Q: What does r²SCAN give for the (As$_\text{C}$–H$_\text{i}$) defect complex in C in Fd$\bar{3}$m (charge 0, C3v symmetry, atom: the defect's H, with 1 As and 3 C as neighbours)?
A: The on-site force constant along the stiffest axis (all other atoms fixed) is 29.0 eV/Å², the self-force constant along the middle principal axis with the rest of the lattice frozen is 12.6 eV/Å², the smallest eigenvalue of the on-site force-constant matrix with all other atoms held fixed is 12.4 eV/Å² and the harmonic zero-point energy difference (H minus D) is 117 meV.